At the HSE06+D3(BJ) level, a 2D form of trigonal FeNiTe (iron nickel telluride) (P-3m1) (1L nanosheet) shows a D(E) averaged from about 0.2 eV below to about 0.2 eV above EF of 0.317 states/eV per atom, a spin polarization around the Fermi energy of -28.88 % and a largest on-site spin moment of 3.171 Bohr magnetons.
According to PBEsol, a (110)-oriented tetragonal intermetallic Zr4AuIn3 surface (P4/mmm) (4.4-Å-thick slab) has a surface energy γ of 1.51 J/m2.
According to HISS, rhombohedral BSe (R3m) has a theoretical Eg (direct) of 4.560 eV and a reciprocal of the direction-averaged inverse hole effective mass of 0.645 m₀.
According to PBEsol, monoclinic intermetallic SrLaAgZn (Pm) has a V/N of 28.1 Å3/atom.